First-principles data

B2 WMo, (001)-plane biaxial strain: +2% by DFT-LDA => electronic density of states near the Fermi level (within about 0.2 eV) 0.550 states/eV per atom, mean Fermi speed 6.323 10⁵ m/s, strain energy 20.51 meV per atom, average in-plane stress (tensile positive) 11.44 GPa
Nb3Mo5 (No. 123) by optB88-vdW (remark: doubtful: it includes the strain energy of another functional's geometry) => enthalpy of formation -0.11 eV/atom
BaPb (No. 2) by r2SCAN meta-GGA => electronic density of states near the Fermi level (within about 0.2 eV) 0.417 states/eV per atom, G_H 15.78 GPa, isotropic Young's modulus in the Voigt–Reuss–Hill (VRH) scheme 39.50 GPa, polycrystalline Poisson's ratio ν (Hill average) 0.252, longitudinal sound velocity v_l (polycrystalline) 2.525 km/s, v_t (polycrystal) 1.454 km/s
InRuO3 (Pnma), on the lattice of YRuO3 by r2SCAN meta-GGA => ⟨d_NN⟩ 2.072 Å, mean distance between the indium site and the 8 closest atoms 2.411 Å